DFT results

At the SevenNet-0 (machine-learned potential) level, hexagonal Ba2Cu6P3 (P-62m, hexagonal) shows an isotropic shear modulus μ (Hill approximation) of 15.47 GPa, a Young's modulus (Voigt–Reuss–Hill average) of 41.05 GPa, an elastic stiffness c11 of 50.79 GPa, an elastic stiffness c12 of 34.58 GPa, an elastic stiffness c13 of 20.67 GPa and an elastic stiffness c33 of 111.0 GPa.
According to PET-OMAD-S (machine-learned potential), tetragonal MgAuCu2 (I4/mmm, tetragonal) has an isotropic shear modulus μ (Hill approximation) of 46.89 GPa, a Young's modulus (Voigt–Reuss–Hill average) of 124.0 GPa, an elastic stiffness c11 of 155.9 GPa, an elastic stiffness c12 of 90.45 GPa, an elastic stiffness c13 of 102.1 GPa and an elastic stiffness c33 of 148.7 GPa.
At the EAM (force field) level, FePt2Ni8 (C2/m) shows an isotropic shear modulus μ (Hill approximation) of 68.13 GPa, a Young's modulus (Voigt–Reuss–Hill average) of 182.3 GPa, a Hill-averaged Poisson ratio of 0.338, a polycrystalline longitudinal elastic wave velocity v_l of 4.775 km s⁻¹, a transverse acoustic velocity v_T in polycrystalline form of 2.364 km s⁻¹ and a Debye characteristic temperature from elastic data of 351.6 K.
According to PET-MAD-S 1.6 (machine-learned potential), monoclinic Hf4Ti8Bi3Sb (Cm, monoclinic) has an isotropic shear modulus μ (Hill approximation) of 37.90 GPa, a Young's modulus (Voigt–Reuss–Hill average) of 100.8 GPa, a highest Γ-point phonon frequency of the simulation cell of 280.7 cm-1, a HfTi2Sb–HfTi2Bi mixing energy (Cmcm endmembers as reference) of 2.933 meV atom⁻¹, a Hill-averaged Poisson ratio of 0.330 and a polycrystalline longitudinal elastic wave velocity v_l of 3.977 km s⁻¹.
According to PBEsol, orthorhombic Ga2PSb (Pmc21, orthorhombic) has an isotropic shear modulus μ (Hill approximation) of 39.23 GPa, a Young's modulus (Voigt–Reuss–Hill average) of 98.13 GPa, a Hill-averaged Poisson ratio of 0.251, a Vickers hardness (empirical model) of 5.924 GPa, a polycrystalline longitudinal elastic wave velocity v_l of 4.826 km s⁻¹ and a transverse acoustic velocity v_T in polycrystalline form of 2.784 km s⁻¹.
At the PET-MAD-S 1.6 (machine-learned potential) level, triclinic Sr4Ca6Pd3Ir (P1, triclinic) shows an isotropic shear modulus μ (Hill approximation) of 12.86 GPa, a Young's modulus (Voigt–Reuss–Hill average) of 33.16 GPa, a highest Γ-point phonon frequency of the simulation cell of 211.6 cm-1, a Sr2Ca3Ir2–Sr2Ca3Pd2 mixing energy (C2/m endmembers as reference) of -8.155 meV atom⁻¹, a Hill-averaged Poisson ratio of 0.290 and a polycrystalline longitudinal elastic wave velocity v_l of 3.245 km s⁻¹.
According to r2SCAN, Sr3PtGa3Ge2 (P-62m) has an isotropic shear modulus μ (Hill approximation) of 31.22 GPa, a Young's modulus (Voigt–Reuss–Hill average) of 79.32 GPa, an elastic stiffness c11 of 77.74 GPa, an elastic stiffness c12 of 42.71 GPa, an elastic stiffness c13 of 40.07 GPa and an elastic stiffness c33 of 127.0 GPa.
At the MACE-MPA-0 (machine-learned potential) level, monoclinic Pb6S5Te (P2/m, monoclinic) shows an isotropic shear modulus μ (Hill approximation) of 23.08 GPa, a Young's modulus (Voigt–Reuss–Hill average) of 59.35 GPa, a Hill-averaged Poisson ratio of 0.286, a polycrystalline longitudinal elastic wave velocity v_l of 3.223 km s⁻¹, a transverse acoustic velocity v_T in polycrystalline form of 1.765 km s⁻¹ and a Debye characteristic temperature from elastic data of 191.6 K.
According to PET-OMat-S (machine-learned potential), monoclinic ZrVO4 (C2/m, monoclinic) has an isotropic shear modulus μ (Hill approximation) of 48.94 GPa, a Young's modulus (Voigt–Reuss–Hill average) of 131.8 GPa and a Hill-averaged Poisson ratio of 0.347.
At the MACE-MPA-0 (machine-learned potential) level, cubic ScTiIrNi (F-43m, cubic) shows an isotropic shear modulus μ (Hill approximation) of 34.46 GPa, a Young's modulus (Voigt–Reuss–Hill average) of 96.62 GPa, an elastic stiffness c11 of 189.6 GPa, an elastic stiffness c12 of 152.0 GPa, an elastic stiffness c44 of 51.65 GPa and a Hill-averaged Poisson ratio of 0.402.
At the Stillinger-Weber (force field) level, monoclinic Cd5HgS3TeSe2 (Cm, monoclinic) shows an isotropic shear modulus μ (Hill approximation) of 30.20 GPa, a Young's modulus (Voigt–Reuss–Hill average) of 76.64 GPa, a highest Γ-point phonon frequency of the simulation cell of 358.9 cm-1, a Cd5HgS3Te3–Cd5HgS3Se3 mixing energy (Cm endmembers as reference) of 11.49 meV atom⁻¹, a Hill-averaged Poisson ratio of 0.269 and a polycrystalline longitudinal elastic wave velocity v_l of 4.053 km s⁻¹.
At the PET-OMAD-S (machine-learned potential) level, monoclinic Pd2Au5Ag2 (C2/m, monoclinic) shows an isotropic shear modulus μ (Hill approximation) of 38.39 GPa, a Young's modulus (Voigt–Reuss–Hill average) of 106.4 GPa, a Hill-averaged Poisson ratio of 0.386, a polycrystalline longitudinal elastic wave velocity v_l of 3.593 km s⁻¹, a transverse acoustic velocity v_T in polycrystalline form of 1.547 km s⁻¹ and a Debye characteristic temperature from elastic data of 205.4 K.
At the PET-OMat-S (machine-learned potential) level, orthorhombic Fe6Co2Pt (Immm, orthorhombic) shows an isotropic shear modulus μ (Hill approximation) of 76.20 GPa, a Young's modulus (Voigt–Reuss–Hill average) of 200.0 GPa, a highest Γ-point phonon frequency of the simulation cell of 317.0 cm-1, a Hill-averaged Poisson ratio of 0.312, a polycrystalline longitudinal elastic wave velocity v_l of 5.342 km s⁻¹ and a transverse acoustic velocity v_T in polycrystalline form of 2.791 km s⁻¹.
According to PET-MAD-S 1.6 (machine-learned potential), hexagonal TiNbSi (P-62m, hexagonal) has an isotropic shear modulus μ (Hill approximation) of 92.97 GPa, a Young's modulus (Voigt–Reuss–Hill average) of 234.7 GPa, an elastic stiffness c11 of 292.5 GPa, an elastic stiffness c12 of 97.77 GPa, an elastic stiffness c13 of 112.8 GPa and an elastic stiffness c33 of 251.5 GPa.
According to PET-OMat-S (machine-learned potential), MnWIr6 (P-6m2) (remark: not the ground state) has an isotropic shear modulus μ (Hill approximation) of 151.8 GPa, a Young's modulus (Voigt–Reuss–Hill average) of 386.3 GPa, a highest Γ-point phonon frequency of the simulation cell of 204.2 cm-1, a WIr3–MnIr3 mixing energy (P63/mmc endmembers as reference) of -1.426 meV atom⁻¹, a Hill-averaged Poisson ratio of 0.273 and a polycrystalline longitudinal elastic wave velocity v_l of 4.913 km s⁻¹.
According to PET-OMat-S (machine-learned potential), monoclinic InGa3AlSb5 (Cm, monoclinic) has an isotropic shear modulus μ (Hill approximation) of 24.84 GPa, a Young's modulus (Voigt–Reuss–Hill average) of 62.32 GPa, a Hill-averaged Poisson ratio of 0.254, a Vickers hardness (empirical model) of 3.751 GPa, a polycrystalline longitudinal elastic wave velocity v_l of 3.847 km s⁻¹ and a transverse acoustic velocity v_T in polycrystalline form of 2.208 km s⁻¹.